Simulation summary

amorphous SiO2 bearing 2.1 trimethylsiloxy (OSiMe3) groups and 2.1 OH groups per nm², one impact of a neutral 25 eV Ar atom, normal incidence, impact parameter 1.65 Å to H (1.5 Å above the top) and 0.92 Å to O (1.2 Å below the top), slab at 0 K; DFT-r2SCAN (remark: not checked against measurements; one trajectory, not a mean; a learned potential made the glass); net energy change after the Ar impact: relaxed slab with the Ar plus whatever left it at rest, minus pristine slab plus free Ar 3.16 eV